DFT results

Task: estimate the HSE06 result for substitutional As complexed with substitutional Te in c-Si (in its lowest form at each charge).
Answer: trace of the relaxation volume tensor for q = +1, EF at the VBM 15.0 Å3, V_rel (q = +1, EF = CBM) 12.2 Å3, slope of defect formation energy vs. (001) biaxial tensile strain, charge state +1, Fermi level at VBM -115 meV/%, strain derivative of the defect formation energy for uniaxial stress along [110] (tensile strain positive), charge state +1, EF at the VBM, minimum over defect orientations -80 meV/% and upper limit over orientations of the formation energy vs. tensile strain slope, uniaxial stress along [110], charge +1, Fermi energy at the valence band edge -28 meV/%

Task: estimate the r2SCAN result for Ga-site B complexed with Ga-site Mg in wurtzite GaN (space group P6_3mc) (in its lowest form at each charge) (remark: not checked against measurements).
Answer: trace of the relaxation volume tensor for q = -1, EF at the VBM -10.3 Å3, V_rel (q = -1, EF = CBM) -16.0 Å3, slope of defect formation energy vs. (001) biaxial tensile strain, charge state -1, Fermi level at VBM 206 meV/%, strain derivative of the defect formation energy for uniaxial stress along [100] (tensile strain positive), charge state -1, EF at the VBM, minimum over defect orientations 55 meV/% and upper limit over orientations of the formation energy vs. tensile strain slope, uniaxial stress along [100], charge -1, Fermi energy at the valence band edge 81 meV/%

Task: estimate the DD-r2SCAN result for Si-site Mg complexed with antisite Si on the N sublattice in beta-Si3N4 (in its lowest form at each charge) (remark: not checked against measurements).
Answer: trace of the relaxation volume tensor for q = +3, EF at the VBM 1.1 Å3, V_rel (q = +3, EF = CBM) 7.9 Å3, slope of defect formation energy vs. (001) biaxial tensile strain, charge state +3, Fermi level at VBM -233 meV/%, strain derivative of the defect formation energy for uniaxial stress along [100] (tensile strain positive), charge state +3, EF at the VBM, minimum over defect orientations -139 meV/% and upper limit over orientations of the formation energy vs. tensile strain slope, uniaxial stress along [100], charge +3, Fermi energy at the valence band edge 42 meV/%

Q: What does DD-r2SCAN give for Si-site Mg complexed with Si-site Sc in 4H-SiC (in its lowest form at each charge) (remark: the spin is unsure; not checked against measurements)?
A: The relaxation volume in charge state 0 is 16.9 Å3, the biaxial strain coefficient of the formation energy, (001) plane, tensile strain positive, charge state q = 0 is -488 meV/%, the dE_f/dε for uniaxial stress ∥ [100] (ε > 0 in tension, q = 0, min. over orientations) is -195 meV/% and the strain derivative of the defect formation energy for uniaxial stress along [100] (tensile strain positive), charge state 0, maximum over defect orientations is -194 meV/%.

Task: estimate the DD-r2SCAN result for substitutional C complexed with substitutional N in diamond-cubic Ge (space group Fd-3m) (in its lowest form at each charge).
Answer: trace of the relaxation volume tensor for q = -1, EF at the VBM -36.4 Å3, V_rel (q = -1, EF = CBM) -44.1 Å3, slope of defect formation energy vs. (001) biaxial tensile strain, charge state -1, Fermi level at VBM 218 meV/%, strain derivative of the defect formation energy for uniaxial stress along [110] (tensile strain positive), charge state -1, EF at the VBM, minimum over defect orientations 19 meV/% and upper limit over orientations of the formation energy vs. tensile strain slope, uniaxial stress along [110], charge -1, Fermi energy at the valence band edge 194 meV/%

Q: What does DD-r2SCAN give for As-site C complexed with Ga-site Si in cubic GaAs (in its lowest form at each charge)?
A: The relaxation volume in charge state 0 is -32.2 Å3, the biaxial strain coefficient of the formation energy, (001) plane, tensile strain positive, charge state q = 0 is 172 meV/%, the dE_f/dε for uniaxial stress ∥ [110] (ε > 0 in tension, q = 0, min. over orientations) is 79 meV/% and the strain derivative of the defect formation energy for uniaxial stress along [110] (tensile strain positive), charge state 0, maximum over defect orientations is 90 meV/%.

Q: What does HSE06 give for Zn-site Al complexed with a S vacancy in zinc blende ZnS (in its lowest form at each charge) (remark: the pair may not be bound; not checked against measurements)?
A: The trace of the relaxation volume tensor for q = +3, EF at the VBM is 29.6 Å3, the V_rel (q = +3, EF = CBM) is 59.9 Å3, the slope of defect formation energy vs. (001) biaxial tensile strain, charge state +3, Fermi level at VBM is -114 meV/%, the strain derivative of the defect formation energy for uniaxial stress along [110] (tensile strain positive), charge state +3, EF at the VBM, minimum over defect orientations is -64 meV/% and the upper limit over orientations of the formation energy vs. tensile strain slope, uniaxial stress along [110], charge +3, Fermi energy at the valence band edge is -52 meV/%.

Q: What does RPBE give for Cu-site Y in khatyrkite (CuAl2) (remark: not checked against measurements)?
A: The relaxation volume is 28.9 Å3, the formation energy sensitivity to equibiaxial tensile strain in the (001) plane, ∂E_form/∂ε is -122 meV/%, the minimum ∂E_form/∂ε over orientations, uniaxial tension along [100] with lateral relaxation is -52 meV/% and the highest slope of formation energy vs. tensile strain among defect orientations, uniaxial stress along [100] is -26 meV/%.